Calculated properties

Crystal	Symmetry	System	Method	Frequency below which phonons contribute 50% of κL [cm^-1]	Frequency below which phonons contribute 90% of κL [cm^-1]
Al3O4F	Cc	at 300 K	DFT (r2SCAN)	128	313
FeBO3	Pnma	evaluated at temperature T = 600 K	r²SCAN+U	101	254
AcPaS4	P4/mmm	at 300 K	r²SCAN+rVV10	47	196
Mg14CoVO16 (magnesium cobalt vanadium oxide)	P4/mmm	evaluated at temperature T = 300 K	r²SCAN+U	93	318
SrMnO2I	Cmcm	at 600 K	r²SCAN+U	129	509
CdZnSn2As4 (cadmium zinc tin arsenide)	I-4	evaluated at temperature T = 300 K	r²SCAN+rVV10	32	79
CdZnSi2P4	I-4	evaluated at temperature T = 300 K	DFT (r2SCAN)	42	97
AgCd2GaO4 (silver cadmium gallium oxide)	I-42m	evaluated at temperature T = 300 K	DFT (r2SCAN)	64	215